DFT results

We ran r2SCAN+rVV10 shifted to the HSE06 gap on K2AlP2S7 (space group C2/m) and found that its refractive index for 589 nm light polarised at an angle of 14° to the a-axis is 2.06, its n (λ = 589 nm, E at 34° to c) is 2.25 and its index of refraction for b-polarized light (589 nm) is 2.27. We ran r2SCAN+rVV10 on Hg2SiF6 (space group No. 2) and found that its number of 5d electrons per mercury atom in filled states is 9.9, its DOS-weighted average of E − E_VBM over occupied Hg 5d states is -4.41 eV, its number of 3p electrons per silicon atom in filled states is 0.6, its DOS-weighted average of E − E_VBM over occupied Si 3p states is -5.60 eV, its number of 2p electrons per fluorine atom in filled states is 5.7 and its DOS-weighted average of E − E_VBM over occupied F 2p states is -3.61 eV. When Zr2NbCu (space group P4/mmm) is calculated with r2SCAN, the imaginary part of the dielectric constant due to interband transitions at 3 eV is 14 and the imaginary part of the dielectric constant due to interband transitions at 5 eV is 12. When CsMgCl3·6H2O (space group No. 15) is calculated with r2SCAN, the bulk modulus K is 18 GPa.